Computed values

Crystal & Symmetry & System & Theory & Remark & Principal ¹⁷O hyperfine value (smallest in size) [MHz] & Principal ¹⁷O hyperfine value (middle in size) [MHz] & Principal ¹⁷O hyperfine value (largest in size) [MHz] & Core-polarization part of the isotropic ¹⁷O hyperfine coupling [MHz] \\
\hline
β-Ga2O3 & C2/m & Cl on O's site next to N on O's site, charge +1, spin 1/2, on the O site with 3 Ga at a mean 1.91 Å and the O site with 3 Ga at a mean 1.87 Å, about C1 symmetry, nucleus: O with 3 Ga at 1.80 to 1.95 Å, 2.97 Å from the atom with the most spin & HSE06 hybrid DFT & - & -0.97 & -0.98 & -11.4 & 2.67 \\
rutile GeO$_{2}$ & - & substitutional Ir on the Ge site, charge +1, spin 1, about D2h symmetry, nucleus: O with 2 Ge at 1.91 Å and 1 Ir at 1.92 Å, 1.92 Å from the atom with the most spin, mean of 2 alike & HSE06 hybrid DFT & - & 1.39 & 7.50 & -19.0 & 7.94 \\
baddeleyite (ZrO$_{2}$) & - & substitutional Cd on the Zr site, charge -1, spin 1/2, about C1 symmetry, nucleus: O with 2 Zr at 1.99 to 2.06 Å and 1 Cd at 2.16 Å, 2.77 Å from the atom with the most spin & HSE06 hybrid DFT & this charge is never the stable one & -4.48 & -4.61 & -23.4 & 5.28 \\
tetragonal SrTiO$_{3}$ & - & substitutional Mn on the Ti site, charge -1, spin 2, about C1 symmetry, nucleus: O with 1 Mn at 1.92 Å, 1 Ti at 1.96 Å and 4 Sr at 2.70 to 2.79 Å, 1.92 Å from the atom with the most spin & HSE06 hybrid DFT & some of the distortion may be the host's own & -1.27 & -1.60 & 3.48 & 0.16 \\
theta-Al$_{2}$O$_{3}$ & - & substitutional Mg on the Al site neighboring a missing Al atom, charge -1, spin 3/2, on the Al site with 4 O at a mean 1.77 Å and the Al site with 6 O at a mean 1.93 Å, about Cs symmetry, nucleus: O with 3 Al at 1.92 to 1.94 Å, 1 Mg at 2.13 Å and 1 O at 2.17 Å, 3.4 Å from the atom with the most spin & HSE06 hybrid DFT & the ground state is unsure & 12.1 & 12.3 & -61.8 & 20.8 \\
MgO & Fm-3m & Al on Mg's site next to a vacancy of Mg, charge 0, spin 1/2, about Cs symmetry, nucleus: O with 6 Mg at 2.08 to 2.14 Å, 2.94 Å from the atom with the most spin, mean of 2 alike & HSE06 hybrid DFT & HSE06, which gave the structure, may spread the hole too far; its structure isn't quite that of the measured centre & 2.67 & 2.69 & -11.1 & 3.64 \\
hexagonal La$_{2}$O$_{3}$ & P$\bar{3}$m1, no. 164 & substitutional Ge on the La site neighboring a missing O atom, charge 0, spin 1/2, on the O site with 4 La at a mean 2.39 Å, about Cs symmetry, nucleus: O with 1 Ge at 1.91 Å and 3 La at 2.49 to 2.64 Å, 1.91 Å from the atom with the most spin, mean of 2 alike & HSE06 hybrid DFT & this charge is never the stable one & 2.79 & 4.32 & -20.4 & 5.72 \\
monoclinic HfO2 & P21/c & S on O's site next to a vacancy of Hf, charge -1, spin 1/2, on the O site with 3 Hf at a mean 2.08 Å, about C1 symmetry, nucleus: O with 1 S at 1.61 Å and 2 Hf at 2.12 to 2.32 Å, 1.61 Å from the atom with the most spin & HSE06 hybrid DFT & this charge is never the stable one & 5.63 & 6.79 & -43.6 & 13.1 \\
h-BN & P63/mmc & C on N's site next to O on N's site, at the measured lattice, charge +1, spin 1/2, about Cs symmetry, nucleus: O with 3 B at 1.47 to 1.50 Å, part of the defect, 2.54 Å from the atom with the most spin & HSE06 hybrid DFT & - & 0.92 & -1.79 & 1.89 & 0.93 \\
zircon-type HfSiO$_{4}$ & - & substitutional Cu on the Hf site, charge +1, spin 2, about C1 symmetry, nucleus: O with 1 Si at 1.62 Å, 1 Cu at 2.06 Å and 1 Hf at 2.17 Å, 2.06 Å from the atom with the most spin & HSE06 hybrid DFT & a lower, rearranged state exists & -5.02 & -5.11 & -27.7 & 6.12 \\
cassiterite (SnO$_{2}$) & - & substitutional Ca on the Sn site, charge +1, spin 3/2, about Cs symmetry, nucleus: O with 2 Sn at 2.13 to 2.14 Å and 1 Ca at 2.32 Å, with the most spin, mean of 3 alike & HSE06 hybrid DFT & the ground state is unsure & 26.7 & 27.8 & -103 & 36.9 \\
HfZrO4 & Pc & Ga on Hf's site next to a vacancy of O, polar orthorhombic phase, Hf and Zr in alternate (001) planes, charge 0, spin 1/2, on the O site with 2 Hf and 1 Zr at a mean 2.11 Å, about C1 symmetry, nucleus: O with 2 Zr at 2.09 to 2.21 Å, 1 Hf at 2.19 Å and 1 Ga at 2.27 Å, 2.27 Å from the atom with the most spin & HSE06 hybrid DFT & this charge is never the stable one & -10.1 & -10.2 & -16.7 & 1.45 \\
cubic Y2O3 & Ia-3 & Zn on Y's site, charge +1, spin 1, on the Y site with 6 O at a mean 2.28 Å, about C2 symmetry, nucleus: O with 1 Zn at 2.00 Å and 3 Y at 2.29 to 2.33 Å, 3.02 Å from the atom with the most spin, mean of 2 alike & HSE06 hybrid DFT & a lower, rearranged state exists & 0.69 & 1.03 & -6.07 & 1.98 \\
InGaZnO$_{4}$ & P2/m, no. 10 & substitutional W on the In site neighboring F in an interstitial position, Ga and Zn ordered in rows, charge +1, spin 1/2, on the In site with 6 O at a mean 2.19 Å, about Cs symmetry, nucleus: O with 1 W at 2.02 Å, 1 Zn at 2.08 Å and 2 In at 2.23 to 2.24 Å, 2.02 Å from the atom with the most spin, mean of 2 alike & HSE06 hybrid DFT & sensitive to the k-mesh & 0.04 & 0.99 & -15.6 & 2.37 \\
α-quartz SiO2 & P3221 & Mg on Si's site next to S on O's site, charge -1, spin 1/2, about C1 symmetry, nucleus: O with 2 Si at 1.61 Å, 3.04 Å from the atom with the most spin & HSE06 hybrid DFT & - & -0.17 & -0.26 & -12.3 & 3.08 \\
anatase TiO$_{2}$ & I4$_{1}$/amd, no. 141 & substitutional Al on the Ti site neighboring substitutional N on the O site, charge +1, spin 1/2, about Cs symmetry, nucleus: O with 3 Ti at 1.92 to 1.99 Å, 3.68 Å from the atom with the most spin, mean of 2 alike & HSE06 hybrid DFT & - & -1.03 & -1.06 & -4.24 & 0.69 \\
4H-SiC & - & substitutional Ga on the Si site neighboring substitutional O on the C site, 4H polytype, charge 0, spin 1/2, on the hexagonal site of Si and the quasi-cubic site of C, about C1 symmetry, nucleus: O with 2 Si at 1.76 Å and 1 Ga at 2.15 Å, part of the defect, 2.45 Å from the atom with the most spin & HSE06 hybrid DFT & - & -236 & -236 & -258 & 1.15 \\
zircon-type ZrSiO$_{4}$ & - & substitutional N on the O site neighboring substitutional P on the Si site, charge +1, spin 1/2, about Cs symmetry, nucleus: O with 1 Si at 1.63 Å and 2 Zr at 2.12 to 2.32 Å, 2.82 Å from the atom with the most spin, mean of 2 alike & HSE06 hybrid DFT & - & -2.96 & -3.10 & -15.2 & 3.08 \\